Simulation summary

At the PBEsol level, InGa2As3 (space group P63mc) shows a mean atomic volume of 24.7 Å^3/atom.